DFT results

CH3N(CH)CH2 adsorbed on Mo(110)
functional: rev-vdW-DF2
nearest surface Mo distance from adsorbate C: 2.13 Å
nearest surface Mo distance from adsorbate N: 2.18 Å
longest C–N bond in the adsorbed species: 1.47 Å